Computed values

Task: estimate the r²SCAN result for Cu2HgO4 in P-1, triclinic.
Answer: bulk modulus 57 GPa

Q: What does GGA-PBEsol give for Ta7WSi16 in P3121?
A: The bulk modulus is 201 GPa.

Q: What does r²SCAN give for AcRuGe in P4/nmm, tetragonal?
A: The bulk modulus is 57 GPa.

Task: estimate the r²SCAN result for In2GaAlAs4 in Pc, monoclinic.
Answer: bulk modulus 65 GPa